First-principles data

[rev-vdW-DF2] dissociation of adsorbed SiIOCH3 into adsorbed CH3O and SiI on the Si-terminated NbSi2(10-12) surface (remark: the barrier may be too low, as DFT didn't follow the whole path): length of the breaking O-Si bond in the transition state = 2.05 angstrom, TS imaginary mode frequency with a frozen slab (absolute value) = 20 1/cm, net Bader charge of the adsorbate at the transition state = -0.72 e, ΔZPE‡ (forward) = -0.03 eV
[rev-vdW-DF2] surface reaction SiHOC(CH3)(CHC(CH3)(O))(ads) → acac(ads) + SiH(ads) on NiSi2(111) with Si termination, acac: acetylacetonate: length of the breaking O-Si bond in the transition state = 2.15 angstrom, TS imaginary mode frequency with a frozen slab (absolute value) = 191 1/cm, net Bader charge of the adsorbate at the transition state = -1.01 e, ΔZPE‡ (forward) = -0.08 eV
[rev-vdW-DF2] SiClOC(CH3)(CHC(CH3)(O))(a) fragmentation to acac(a) + SiCl(a) on (011)-oriented PtSi with a terminating layer of Si (axes chosen so that b < a < c), acac: acetylacetonate (remark: the barrier may be too low, as DFT didn't follow the whole path): length of the breaking O-Si bond in the transition state = 2.90 angstrom, TS imaginary mode frequency with a frozen slab (absolute value) = 51 1/cm, net Bader charge of the adsorbate at the transition state = -0.70 e, ΔZPE‡ (forward) = -0.05 eV
[rev-vdW-DF2] SiOH* dissociation to OH* + Si* at the (111) surface of molybdenum: length of the breaking O-Si bond in the transition state = 2.38 angstrom, TS imaginary mode frequency with a frozen slab (absolute value) = 190 1/cm, net Bader charge of the adsorbate at the transition state = -0.78 e, ΔZPE‡ (forward) = -0.04 eV
[rev-vdW-DF2] dissociation of adsorbed SiI2OH into adsorbed SiI2 and OH on the Si-terminated Mo3Si(110) surface: length of the breaking O-Si bond in the transition state = 2.52 angstrom, TS imaginary mode frequency with a frozen slab (absolute value) = 147 1/cm, net Bader charge of the adsorbate at the transition state = -0.79 e, ΔZPE‡ (forward) = -0.01 eV
[rev-vdW-DF2] the reaction SiH2OC(CH3)(CHC(CH3)(O))* → acac* + SiH2* on Cu(111), acac: acetylacetonate: length of the breaking O-Si bond in the transition state = 2.62 angstrom, TS imaginary mode frequency with a frozen slab (absolute value) = 63 1/cm, net Bader charge of the adsorbate at the transition state = -0.45 e, ΔZPE‡ (forward) = -0.05 eV
[rev-vdW-DF2] SiHOC(CH3)(CHC(CH3)(O))* → acac* + SiH* on Ni/Si-terminated NiSi(111), acac: acetylacetonate: length of the breaking O-Si bond in the transition state = 2.30 angstrom, TS imaginary mode frequency with a frozen slab (absolute value) = 92 1/cm, net Bader charge of the adsorbate at the transition state = -1.74 e, ΔZPE‡ (forward) = -0.04 eV
[rev-vdW-DF2] SiClOC(CH3)(CHC(CH3)(O))* → acac* + SiCl* on the Si-terminated (011) surface of MnP-type RhSi (b < a < c), acac: acetylacetonate: length of the breaking O-Si bond in the transition state = 2.27 angstrom, TS imaginary mode frequency with a frozen slab (absolute value) = 85 1/cm, net Bader charge of the adsorbate at the transition state = -0.47 e, ΔZPE‡ (forward) = -0.07 eV